DFT results

With r2SCAN, we obtain for HfZn2Ga (space group F222) (remark: doubtful: the cell and its end members may not have kept one structure) an alloy formation enthalpy from the I4/mmm parent compounds HfGa3 and HfZn3 of 86.48 meV per atom.